Computed values

Task: estimate the PET-OMat-S (machine-learned potential) result for Al_{i}^{×} in ordered MgAl0.5In0.5 (No. 10) (32-atom host supercell, chemical potentials taken from the elemental phases).
Answer: formation energy 0.94 eV

Q: What does LAK give for V_{N}^{×} (site 3 of 3) in In2Ga2N3As (No. 6) (32-atom host supercell, chemical potentials taken from the elemental phases) (remark: doubtful: it includes the strain energy of another functional's geometry)?
A: The formation energy is 2.43 eV.

Q: What does rVV10 give for a neutral Te vacancy (site 1 of 3) in Bi4Se3Te3 (Cm) (30-atom cell, from the pure elements)?
A: The formation energy is 1.56 eV.

Task: estimate the PBE result for V_{O}^{×} (next to 1 Ti) in Ba2TiSnO6 (No. 38) (30-atom host supercell, chemical potentials taken from the elemental phases) (remark: doubtful: it includes the strain energy of another functional's geometry).
Answer: formation energy 5.38 eV

Task: estimate the PBE result for Al_{Co}^{×} in CoAl5 (No. 10) (in-plane biaxial strain of +2%, (001) orientation (pseudocubic {111}), 24-atom simulation cell, Co-rich growth conditions).
Answer: formation energy 1.00 eV

Q: What does SCAN give for V_{S}^{×} (site 1 of 3) in ordered CdS0.5Se0.5 (No. 8) (36-atom host supercell, chemical potentials taken from the elemental phases) (remark: doubtful: it includes the strain energy of another functional's geometry)?
A: The formation energy is 3.03 eV.

Task: estimate the PBEsol result for a neutral O vacancy (next to 1 Ir and 1 Mo) in IrMoO5 (Amm2) (under +1.2% of biaxial strain in the (001) plane (on the ordered crystal's own axes), 28-atom cell, from the pure elements).
Answer: formation energy 3.49 eV

Task: estimate the PBEsol result for Mg_{Cd}^{×} in ordered CaMg0.5Cd0.5NI (No. 35) (32-atom host supercell, chemical potentials taken from the elemental phases).
Answer: formation energy -1.28 eV

Q: What does PBEsol give for V_{Hf}^{×} in ordered Hf0.5Zr0.5O2 (No. 88) (24-atom host supercell, chemical potentials taken from the elemental phases)?
A: The formation energy is 17.10 eV.

Task: estimate the PBE result for V_{O}^{×} (site 5 of 8) in ordered Hf0.25Ti0.75O2 (No. 6) (24-atom host supercell, chemical potentials taken from the elemental phases).
Answer: formation energy 5.81 eV

Q: What does r2SCAN give for Si_{Ge}^{×} (site 8 of 8) in ordered Si0.5Ge0.5 (No. 6) (32-atom simulation cell, Si-rich chemical potentials) (remark: doubtful: it includes the strain energy of another functional's geometry)?
A: The formation energy is 0.11 eV.

Q: What does MACE-MPA-0+D3(BJ) (machine-learned potential) give for V_{Ge}^{×} in GeSiN2O (No. 8) (30-atom host supercell, chemical potentials taken from the elemental phases)?
A: The formation energy is 9.14 eV.

Q: What does LDA give for a neutral Ge-on-Si antisite in GeSiO4 (P21) (24-atom cell, from the pure elements) (remark: doubtful)?
A: The formation energy is 3.63 eV.

Task: estimate the optB88-vdW result for Cu_{i}^{×} in Ba3HfTi2O9 (No. 35) (30-atom host supercell, chemical potentials taken from the elemental phases) (remark: doubtful: it includes the strain energy of another functional's geometry).
Answer: formation energy 5.51 eV

Task: estimate the r2SCAN result for Al_{P}^{×} (site 1 of 3) in ordered AlP0.75As0.25 (No. 6) (32-atom host supercell, chemical potentials taken from the elemental phases).
Answer: formation energy 4.67 eV

Task: estimate the LDA result for V_{N}^{×} (site 1 of 3) in ordered In0.4Al0.6N (No. 166) (40-atom host supercell, chemical potentials taken from the elemental phases) (remark: doubtful: it includes the strain energy of another functional's geometry).
Answer: formation energy 3.64 eV

Q: What does PBE give for V_{B}^{×} in Re7B3 (No. 186) (40-atom simulation cell, B-rich chemical potentials) (remark: doubtful: it includes the strain energy of another functional's geometry)?
A: The formation energy is 1.07 eV.

Task: estimate the r2SCAN result for V_{Te}^{×} in CoTe2 (No. 58) (24-atom simulation cell, Te-rich chemical potentials).
Answer: formation energy 1.20 eV

Q: What does PBE give for H_{i}^{×} in face-centered cubic Hf (27-atom host supercell, chemical potentials taken from the elemental phases) (remark: doubtful: it includes the strain energy of another functional's geometry)?
A: The formation energy is -0.49 eV.

Q: What does PET-OMat-S (machine-learned potential) give for Si_{Pd}^{×} in RuPdSi4 (No. 166) (24-atom host supercell, chemical potentials taken from the elemental phases)?
A: The formation energy is 1.70 eV.

Q: What does PBEsol give for V_{Ag}^{×} in AgCoO2 (No. 166) (28-atom host supercell, chemical potentials taken from the elemental phases)?
A: The formation energy is 0.55 eV.

Q: What does PBE+D3(BJ) give for a neutral Zn vacancy (site 3 of 3) in 6H-ZnS (P63mc) (36-atom cell, Zn-rich) (remark: doubtful: it includes the strain energy of another functional's geometry)?
A: The formation energy is 4.07 eV.

Task: estimate the PBEsol result for a neutral Sn vacancy (site 1 of 2) in HfSn3O8 (C2/m) (36-atom cell, from the pure elements).
Answer: formation energy 12.60 eV

Task: estimate the PBE result for V_{O}^{×} (next to 2 Sb) in Ba2AlSbO6 (No. 123) (30-atom host supercell, chemical potentials taken from the elemental phases).
Answer: formation energy 3.18 eV

Q: What does PET-MAD-S 1.6 (machine-learned potential) give for S_{Ge}^{×} (next to 2 S and 1 Te) in ordered GeS0.5Te0.5 (No. 8) (36-atom host supercell, chemical potentials taken from the elemental phases)?
A: The formation energy is 0.65 eV.

Task: estimate the PBEsol result for V_{Sn}^{×} (site 2 of 4) in SnC (No. 160) (32-atom simulation cell, C-rich chemical potentials).
Answer: formation energy 3.94 eV

Q: What does rev-vdW-DF2 give for V_{O}^{×} (next to 4 Ge) in ordered Sn0.5Ge0.5O (No. 129) (32-atom host supercell, chemical potentials taken from the elemental phases)?
A: The formation energy is 4.19 eV.

Task: estimate the PBE result for C_{i}^{×} in MoGeSi (No. 107) (27-atom host supercell, chemical potentials taken from the elemental phases) (remark: doubtful: it includes the strain energy of another functional's geometry).
Answer: formation energy 4.12 eV

Task: estimate the PBEsol result for V_{Si}^{×} (next to 3 Si and 1 Sn) in ordered Sn0.25Si0.75 (No. 160) (28-atom simulation cell, Si-rich chemical potentials).
Answer: formation energy 1.60 eV

Q: What does vdW-DF-C09 give for Li_{i}^{×} in γ-GaSe (28-atom simulation cell, Ga-rich chemical potentials) (remark: doubtful: it includes the strain energy of another functional's geometry)?
A: The formation energy is -0.15 eV.

Q: What does PET-OMAD-S (machine-learned potential) give for V_{Ca}^{×} (next to 6 Ge) in CaGaGe (No. 194) (36-atom host supercell, chemical potentials taken from the elemental phases)?
A: The formation energy is 2.67 eV.

Task: estimate the optB88-vdW result for V_{C}^{×} (site 1 of 2) in graphite (C) (No. 194) (36-atom host supercell, chemical potentials taken from the elemental phases) (remark: doubtful: it includes the strain energy of another functional's geometry).
Answer: formation energy 7.77 eV